Simulation summary

Crystal; Symmetry; Functional; Result
Rb2AuTl; Fm-3m; PBEsol, from the Fermi surface; mean plasma frequency 4.38 eV
cubic double perovskite barium zinc tungstate; -; HSE06; calculated band gap 4.6 eV
ScGaP2; R3m; HSE06; calculated least direct gap 1.65 eV
LuAuSi; P-6m2; r2SCAN; "density 11.66 g/cm³; energy above competing phases -23 meV/atom; cohesive energy 4.96 eV/atom; states at Fermi level 0.14 per eV per atom"